With DFT-r2SCAN, we obtain for the 14 non-hydroxyl O atoms (those within 4 Å of the defect) at interstitial H (charge -1; as a hydroxyl; nearest metals Ga at 2.5 Å, Ga at 2.8 Å, Ga at 2.8 Å, Ga at 2.8 Å and Zn at 3.2 Å) in amorphous Ga-Zn mixed oxide with a molar Ga-to-Zn ratio of 5:1 (remark: not checked against measurements; a learned potential made the glass; metals trap two of the electrons; without the cell's charged background, about 0.2 eV higher per unit of positive charge) an average O 1s XPS binding-energy shift (initial-state approximation, referenced to the same atoms without the defect) of -0.04 eV.
With DFT-r2SCAN, we obtain for the 16 non-hydroxyl O atoms (those within 4 Å of the defect) at interstitial H (charge +1; as a hydroxyl; nearest metals Ga at 2.6 Å, Ga at 2.6 Å, Ga at 2.7 Å, Ga at 3.1 Å and In at 3.3 Å) in amorphous In-Ga mixed oxide with a molar In-to-Ga ratio of 1:2 (remark: not checked against measurements; a learned potential made the glass; includes a lasting rearrangement of the glass; without the cell's charged background, about 0.2 eV higher per unit of positive charge) an average O 1s XPS binding-energy shift (initial-state approximation, referenced to the same atoms without the defect) of 0.17 eV.
Calculations on the 13 O atoms (those within 4 Å of the defect) at an O vacancy (charge 0; the missing O was bonded to 3 In; nearest metals In at 1.7 Å, In at 2.0 Å, In at 2.3 Å, Ga at 3.0 Å and Ga at 3.5 Å) in amorphous mixed oxide of indium, gallium and zinc in the atomic proportions 3:2:1 with DFT-r2SCAN (remark: not checked against measurements; a learned potential made the glass) yield an average O 1s XPS binding-energy shift (initial-state approximation, referenced to the same atoms without the defect) of 0.08 eV.
With DFT-r2SCAN, we obtain for the 16 O atoms (those within 4 Å of the defect) at an O vacancy with one H 2.5 Å away (charge -1; as H on metal; the missing O was bonded to 2 In and 1 Ga; the metals nearest to the vacant site are In at 1.4 Å, Ga at 1.6 Å, In at 2.2 Å, In at 3.2 Å and In at 3.5 Å) in amorphous In-Ga-Zn oxide (In:Ga:Zn = 10:1:1) (remark: not checked against measurements; a learned potential made the glass; metals trap two of the electrons, and in HSE06 such forms are almost never as stable as charge +1; without the cell's charged background, about 0.2 eV higher per unit of positive charge) an average O 1s XPS binding-energy shift (initial-state approximation, referenced to the same atoms without the defect) of 0.08 eV.
Calculations on the 16 non-hydroxyl O atoms (those within 4 Å of the defect) at an O vacancy holding two H (charge +2; as one H on metal and a hydroxyl; the missing O was bonded to 3 Ga; nearest metals Ga at 1.5 Å, Zn at 2.9 Å, Ga at 3.0 Å, Ga at 3.0 Å and Ga at 3.0 Å) in amorphous mixed oxide of indium, gallium and zinc in the atomic proportions 1:4:1 with DFT-r2SCAN (remark: not checked against measurements; a learned potential made the glass; includes a lasting rearrangement of the glass; without the cell's charged background, about 0.2 eV higher per unit of positive charge) yield an average O 1s XPS binding-energy shift (initial-state approximation, referenced to the same atoms without the defect) of 0.17 eV.
With DFT-r2SCAN, we obtain for the 12 O atoms (those within 4 Å of the defect) at an O vacancy holding one H (charge +1; as H on metal; the missing O was bonded to 2 In and 2 Zn; nearest metals Zn at 1.8 Å, In at 2.2 Å, In at 2.2 Å, Zn at 2.9 Å and Zn at 3.5 Å) in amorphous mixed oxide of indium, gallium and zinc in the atomic proportions 5:1:3 (remark: not checked against measurements; a learned potential made the glass; without the cell's charged background, about 0.2 eV higher per unit of positive charge) an average O 1s XPS binding-energy shift (initial-state approximation, referenced to the same atoms without the defect) of 0.09 eV.
Calculations on the 11 O atoms (those within 4 Å of the defect) at an O vacancy holding one H (charge +1; as H on metal; the missing O was bonded to 1 In and 2 Ga; nearest metals Ga at 1.8 Å, In at 2.3 Å, Ga at 3.0 Å, Ga at 3.6 Å and Ga at 3.7 Å) in amorphous In-Ga mixed oxide with a molar In-to-Ga ratio of 1:5 with DFT-r2SCAN (remark: not checked against measurements; a learned potential made the glass; includes a lasting rearrangement of the glass; without the cell's charged background, about 0.2 eV higher per unit of positive charge) yield an average O 1s XPS binding-energy shift (initial-state approximation, referenced to the same atoms without the defect) of -0.07 eV.
With DFT-r2SCAN, we obtain for the 16 O atoms (those within 4 Å of the defect) at an O vacancy holding one H (charge -1; as H on metal; the missing O was bonded to 2 In and 1 Zn; nearest metals In at 1.4 Å, In at 2.0 Å, Zn at 3.1 Å, Zn at 3.2 Å and In at 3.7 Å) in amorphous In-Zn mixed oxide with a molar In-to-Zn ratio of 2:1 (remark: not checked against measurements; a learned potential made the glass; metals trap two of the electrons, and in HSE06 such forms are almost never as stable as charge +1; includes a lasting rearrangement of the glass; without the cell's charged background, about 0.2 eV higher per unit of positive charge) an average O 1s XPS binding-energy shift (initial-state approximation, referenced to the same atoms without the defect) of -0.01 eV.
Calculations on the 17 non-hydroxyl O atoms (those within 4 Å of the defect) at an O vacancy holding two H (charge +2; as one H on metal and a hydroxyl; the missing O was bonded to 1 Ga and 3 Zn; nearest metals Zn at 1.8 Å, Zn at 1.9 Å, Ga at 2.2 Å, Zn at 2.9 Å and Ga at 3.3 Å) in amorphous mixed oxide of indium, gallium and zinc in the atomic proportions 1:3:2 with DFT-r2SCAN (remark: not checked against measurements; a learned potential made the glass; without the cell's charged background, about 0.2 eV higher per unit of positive charge) yield an average O 1s XPS binding-energy shift (initial-state approximation, referenced to the same atoms without the defect) of 0.14 eV.
With DFT-r2SCAN, we obtain for the 15 O atoms (those within 4 Å of the defect) at an O vacancy holding one H (charge -1; as H on metal; the missing O was bonded to 4 In; nearest metals In at 1.6 Å, In at 2.0 Å, In at 2.3 Å, In at 2.7 Å and In at 3.8 Å) in amorphous mixed oxide of indium, gallium and zinc in the atomic proportions 4:1:1 (remark: not checked against measurements; a learned potential made the glass; it may ionize in a larger cell; metals trap two of the electrons, and in HSE06 such forms are almost never as stable as charge +1; without the cell's charged background, about 0.2 eV higher per unit of positive charge) an average O 1s XPS binding-energy shift (initial-state approximation, referenced to the same atoms without the defect) of -0.07 eV.
With DFT-r2SCAN, we obtain for the 10 O atoms (those within 4 Å of the defect) at interstitial H (charge -1; as H on metal; nearest metals In at 1.8 Å, In at 2.0 Å, In at 2.9 Å, In at 3.1 Å and In at 3.1 Å) in amorphous In2O3 (remark: not checked against measurements; a learned potential made the glass; usually not the lowest form at this charge; includes a lasting rearrangement of the glass; without the cell's charged background, about 0.2 eV higher per unit of positive charge) an average O 1s XPS binding-energy shift (initial-state approximation, referenced to the same atoms without the defect) of -0.01 eV.
With DFT-r2SCAN, we obtain for the 12 O atoms (those within 4 Å of the defect) at interstitial H (charge -1; as H on metal; nearest metals Zn at 1.7 Å, Zn at 1.9 Å, Zn at 2.5 Å, Zn at 2.8 Å and Zn at 3.1 Å) in amorphous In-Ga-Zn oxide (In:Ga:Zn = 2:1:3) (remark: not checked against measurements; a learned potential made the glass; usually not the lowest form at this charge; includes a lasting rearrangement of the glass; without the cell's charged background, about 0.2 eV higher per unit of positive charge) an average O 1s XPS binding-energy shift (initial-state approximation, referenced to the same atoms without the defect) of -0.11 eV.
Calculations on the 12 O atoms (those within 4 Å of the defect) at interstitial H (charge -1; as H on metal; nearest metals In at 1.9 Å, In at 2.0 Å, In at 2.6 Å, In at 3.2 Å and In at 3.5 Å) in amorphous In-Zn mixed oxide with a molar In-to-Zn ratio of 1:1 with DFT-r2SCAN (remark: not checked against measurements; a learned potential made the glass; usually not the lowest form at this charge; without the cell's charged background, about 0.2 eV higher per unit of positive charge) yield an average O 1s XPS binding-energy shift (initial-state approximation, referenced to the same atoms without the defect) of -0.18 eV.
Calculations on the model's 7 O atoms bonded to four Hf in the amorphous HfO2 in a stack of HfO2/SiO2 on Si0.5Ge0.5(001) pseudomorphically strained to Si with PBEsol on HSE06 geometries (remark: atoms' shifts narrowly missed their lab check; one small model of the interface; the alloy is an ordered stand-in; includes this model's interface dipole) yield a mean initial-state O 1s chemical shift referenced to the average binding energy in the interior of the amorphous SiO2 on the upper channel surface of 0.11 eV, a lowest initial-state O 1s XPS shift from the average binding energy inside the amorphous SiO2 on the top side of the channel of -0.25 eV and a max ΔBE_initial(O 1s) vs. the interior average of a-SiO2 on the upper channel surface of 0.57 eV.
With DFT-r2SCAN, we obtain for the 11 O atoms (those within 4 Å of the defect) at interstitial H (charge -1; as H on metal; nearest metals Zn at 1.6 Å, Zn at 1.8 Å, Zn at 2.7 Å, Zn at 3.0 Å and Ga at 3.1 Å) in amorphous mixed oxide of indium, gallium and zinc in the atomic proportions 1:1:4 (remark: not checked against measurements; a learned potential made the glass; usually not the lowest form at this charge; without the cell's charged background, about 0.2 eV higher per unit of positive charge) an average O 1s XPS binding-energy shift (initial-state approximation, referenced to the same atoms without the defect) of -0.07 eV.
Calculations on the 12 O atoms (those within 4 Å of the defect) at interstitial H (charge -1; as H on metal; nearest metals Zn at 1.7 Å, Ga at 2.0 Å, Zn at 2.0 Å, Ga at 3.1 Å and Zn at 3.2 Å) in amorphous mixed oxide of indium, gallium and zinc in the atomic proportions 2:1:2 with DFT-r2SCAN (remark: not checked against measurements; a learned potential made the glass; usually not the lowest form at this charge; without the cell's charged background, about 0.2 eV higher per unit of positive charge) yield an average O 1s XPS binding-energy shift (initial-state approximation, referenced to the same atoms without the defect) of -0.11 eV.